Simulation summary

crystal  space group  functional  formation energy [eV per atom]
Nb₂Si₂Ta  P4/mbm  PBEsol  -0.70
Sc4As2PSe  P4/mmm  MACE-MPA-0 (machine-learned potential)  -1.50